With HSE03, we obtain for Co₂Cu₃Pt₂ (C2/m, no. 12) (+0.75% biaxial strain in the (001) plane) a computed band gap of 0.00 eV.

With HSE06 hybrid DFT, we obtain for Bi₂SbZr₃ (Cmcm, no. 63) (-4.5% uniaxial strain along [010], other dimensions held) a computed band gap of 0.00 eV.

Calculations on C₂GeSi₇ (Imm2, no. 44) (at 1.5 GPa) with HSE12s yield a computed band gap of 0.00 eV.

Calculations on TaPt2S4Te2 (C2/m) (+4.5% biaxial strain in the (001) plane) with HSE06 hybrid DFT yield a computed band gap of 0.00 eV.

With HSEsol, we obtain for AsAt₃P₂Sr₆ (C2/m, no. 12) (C2/m order with 33% unlike pairs) a computed band gap of 2.15 eV.

In experiments on unstrained O2Te (amorphous), the optical gap is 3.37 eV. With DD-r2SCANH, we obtain for gamma-O₂Te (+4.5% shear strain between [010] and [100]) a computed band gap of 5.00 eV.

With r2SCAN meta-GGA, we obtain for Cd2GeSiAs4 (P1) (on the lattice of Hg2GeSiAs4) a computed band gap of 0.00 eV.

With HSE06 hybrid DFT, we obtain for Au₆MgTa (P4/mmm, no. 123) (-2.4% biaxial strain in the (100) plane) a computed band gap of 0.00 eV.

Calculations on CdCu₇ (Fm3̄m, no. 225) (+1.5% uniaxial strain along [001]) with r2SCAN meta-GGA yield a computed band gap of 0.00 eV.

With r2SCAN0, we obtain for Br (Fmmm, no. 69) a computed band gap of 2.70 eV.

With HSE06 hybrid DFT, we obtain for BaLaP₂Pd₂ (P3̄m1, no. 164) (-3.6% biaxial strain in the (0001) plane) a computed band gap of 0.00 eV.

Calculations on Ca₂N₃Nb (C2/c, no. 15) (-3% biaxial strain in the (010) plane, other dimensions held) with B1WC yield a computed band gap of 3.18 eV.